First-principles data

| formula | symmetry | system | lab value | method | remark | result |
|---|---|---|---|---|---|---|
| cesium technetium fluoride Cs₂TcF₆ | P3̄m1 | - | - | PBEsol | doubtful: the average over energy may be far from the value at the Fermi level itself, and can even change the other way | density of states within about 0.2 eV of the Fermi level 1.816 states/eV per atom |
| B2 PdAl | Pm3̄m | - | - | r2SCAN | - | density of states within about 0.2 eV of the Fermi level 0.299 states/eV per atom; mean Fermi velocity 11.02 10⁵ m/s |
| Sc2FeAl4Ge2 | I4/mmm | - | - | GAM | - | density of states within about 0.2 eV of the Fermi level 0.423 states/eV per atom |
| intermetallic TiW₂Al₆ | C222 | at 9 GPa | - | LDA | - | density of states within about 0.2 eV of the Fermi level 0.786 states/eV per atom |
| palladium platinum cobalt telluride PdPtCoTe₆ | P312 | - | - | MS-B86bl | - | density of states within about 0.2 eV of the Fermi level 0.313 states/eV per atom |
| intermetallic Pt₃Cu₂ | R3̄m | at 10 GPa | - | PBEsol | - | density of states within about 0.2 eV of the Fermi level 0.788 states/eV per atom |
| B2 PdIn | - | (110) in-plane biaxial strain of +3.6% | - | r2SCAN | - | density of states within about 0.2 eV of the Fermi level 0.340 states/eV per atom; energy relative to the unstrained cell 22.15 meV/atom; mean in-plane stress, positive in tension 5.021 GPa |
| intermetallic VMnFeZn | F4̄3m | - | - | LDA | doubtful: the cell isn't fully relaxed | density of states within about 0.2 eV of the Fermi level 0.573 states/eV per atom; mean Fermi velocity 2.525 10⁵ m/s; largest spin moment on one atom 0.001 μB |
| intermetallic Co₃Pd₅ | P4/mmm | (001) in-plane biaxial strain of +1.5% | - | TM | - | density of states within about 0.2 eV of the Fermi level 0.912 states/eV per atom; spin polarisation near the Fermi level -68.62 %; largest spin moment on one atom 2.051 μB |
| vanadium selenide V₂Se₃ | R3̄ | - | - | PBEsol | doubtful: the run may have ended in a false, metastable or unconverged electronic or spin state | density of states within about 0.2 eV of the Fermi level 0.598 states/eV per atom; spin polarisation near the Fermi level 14.54 %; largest spin moment on one atom 1.603 μB |
| intermetallic Fe₂MnPd | Fm3̄m | - | - | PBEsol | - | density of states within about 0.2 eV of the Fermi level 1.445 states/eV per atom; mean Fermi velocity 1.816 10⁵ m/s; spin polarisation near the Fermi level -5.00 %; shear modulus (Hill average) 63.55 GPa; Young's modulus (Hill average) 167.4 GPa; elastic constant C11 202.7 GPa |
| intermetallic ZrRuCoAl | F4̄3m | at the lattice parameters of ZrRuCoGa | - | r2SCAN | - | density of states within about 0.2 eV of the Fermi level 0.080 states/eV per atom; shear modulus (Hill average) 107.7 GPa; Young's modulus (Hill average) 272.8 GPa; elastic constant C11 350.7 GPa; elastic constant C12 117.0 GPa; elastic constant C44 102.0 GPa |
| intermetallic TaCr₈ | I4/mmm | - | - | LDA | - | density of states within about 0.2 eV of the Fermi level 0.641 states/eV per atom |
| intermetallic VAu | P4/mmm | uniaxial strain ∥ [001]: -3% | - | r2SCAN | doubtful | density of states within about 0.2 eV of the Fermi level 1.206 states/eV per atom; energy relative to the unstrained cell 2.145 meV/atom; uniaxial stress, positive in tension -1.661 GPa |
| intermetallic Ta₅VPt₂ | P4̄m2 | - | - | r2SCAN | - | density of states within about 0.2 eV of the Fermi level 0.873 states/eV per atom; spin polarisation near the Fermi level 18.64 %; largest spin moment on one atom 1.233 μB |
| La2Ni2In | P4/mbm | +1.2% biaxial strain in the (100) plane | - | r2SCAN | - | density of states within about 0.2 eV of the Fermi level 0.687 states/eV per atom; energy relative to the unstrained cell 1.614 meV/atom; mean in-plane stress, positive in tension 1.027 GPa |
| Co3Zn4 | R-3m | - | - | PBEsol+SOC | doubtful: the cells may differ in a second way, such as a distortion that only some of them made, so their differences needn't come from the stated change | density of states within about 0.2 eV of the Fermi level 1.026 states/eV per atom |
| AlBPSb | Pm | -3% (001) biaxial strain, out-of-plane dimension fixed | - | PBEsol | doubtful: the k-mesh, or the interpolation on it, may be too coarse | density of states within about 0.2 eV of the Fermi level 0.194 states/eV per atom |
| PdGaF6 | C2/m | - | - | LDA | doubtful: the average over energy may be far from the value at the Fermi level itself, and can even change the other way | density of states within about 0.2 eV of the Fermi level 0.677 states/eV per atom |
| Cu₃AsS₂Se₂ | Fmm2 | (100) in-plane biaxial strain of +2.4% | - | PBEsol+D3(BJ) | - | density of states within about 0.2 eV of the Fermi level 0.298 states/eV per atom |
| beryllium iron silicide BeFe₂Si | P4/mmm | - | - | LDA | - | density of states within about 0.2 eV of the Fermi level 1.012 states/eV per atom; mean Fermi velocity 3.088 10⁵ m/s; spin polarisation near the Fermi level -23.72 %; largest spin moment on one atom 0.422 μB |
| full-Heusler ZrCo2Ga | Fm-3m | -2% biaxial strain in the (001) plane | - | r2SCAN | - | density of states within about 0.2 eV of the Fermi level 0.364 states/eV per atom; mean Fermi velocity 3.659 10⁵ m/s; spin polarisation near the Fermi level 83.22 %; largest spin moment on one atom 0.780 μB; energy relative to the unstrained cell 9.010 meV/atom; mean in-plane stress, positive in tension -5.303 GPa |
| MoIr3Co2 | P-6m2 | - | - | PBEsol | - | density of states within about 0.2 eV of the Fermi level 0.985 states/eV per atom; spin polarisation near the Fermi level -6.81 %; largest spin moment on one atom 1.587 μB |
| Li3PrBi2 | P-3m1 | - | - | PBEsol | - | density of states within about 0.2 eV of the Fermi level 1.382 states/eV per atom; spin polarisation near the Fermi level 94.58 %; largest spin moment on one atom 2.023 μB |
| intermetallic Pd₂CuAuZn | Cmcm | at the lattice parameters of Pd₂AgAuZn | - | PBEsol | - | density of states within about 0.2 eV of the Fermi level 0.300 states/eV per atom |
| Ni₄BPb | P4/mmm | - | - | PBEsol | - | density of states within about 0.2 eV of the Fermi level 0.649 states/eV per atom; shear modulus (Hill average) 47.75 GPa; Young's modulus (Hill average) 130.2 GPa; elastic constant C11 217.7 GPa; elastic constant C12 181.2 GPa; elastic constant C13 98.02 GPa |
| sodium hafnium chloride NaHf₂Cl₆ | P3̄1m | - | - | PBEsol | - | density of states within about 0.2 eV of the Fermi level 0.802 states/eV per atom |
| D022 VPt₃ | - | (100) in-plane biaxial strain of +1.5% | unstrained VPt3 (phase not stated): ordered moment = 1 μB (for V, 1.7 K, atomically ordered) | PBEsol | - | density of states within about 0.2 eV of the Fermi level 0.924 states/eV per atom; mean Fermi velocity 3.158 10⁵ m/s; spin polarisation near the Fermi level 27.67 %; largest spin moment on one atom 0.570 μB; energy relative to the unstrained cell 6.286 meV/atom; mean in-plane stress, positive in tension 4.796 GPa |
| intermetallic AuAg₂Sn₄ | C2/m | (001) in-plane biaxial strain of +1.5% | - | vdW-DF2 | - | density of states within about 0.2 eV of the Fermi level 0.409 states/eV per atom |
| intermetallic Sc₄RuCu₂Zn | R3̄m | at the lattice parameters of Sc₄RuPd₂Zn | - | r2SCAN+rVV10 | - | density of states within about 0.2 eV of the Fermi level 0.636 states/eV per atom |
| titanium selenide TiSe | P6₃/mmc | at the lattice parameters of TiPo | - | HSE06 | - | density of states within about 0.2 eV of the Fermi level 0.632 states/eV per atom; mean Fermi velocity 2.373 10⁵ m/s |
| intermetallic LaMg₅ | F4̄3m | - | - | HSE06 | - | density of states within about 0.2 eV of the Fermi level 0.470 states/eV per atom |